First-principles data

DFT (PBEsol) gives SnCSi [Imm2, #44] (+1.2% biaxial strain in the (001) plane) a lowest ω_opt(Γ) (< 0 if imaginary) of 85.40 1/cm. PET-MAD-S 1.6 (machine-learned potential) gives Ti₂ZnGa₅ [Cmmm, #65] a bulk modulus K of 96 GPa. MACE-MPA-0 (machine-learned potential) predicts that Zr₃IrCu₂Zn₃ [P6̄2m, #189] has a volume per atom of 16.6 A^3/atom. r2SCAN meta-GGA predicts that CsCoS2 [Immm] (-3.6% uniaxial strain along [001], other dimensions held) has a mean nearest-neighbour distance of 2.516 Å, a shortest bond length from Cs to its first coordination sphere of 3.425 Å and a longest Cs–X distance (X = first-shell neighbor) of 4.330 Å.